Simulation summary

When the neutral Cu$_{\mathrm{i}}$ defect in SrAs$_2$S$_4$ in P1 (supercell size: 35 atoms, reference: pure elements) is calculated with GGA-PBEsol, the formation enthalpy is 0.41 eV.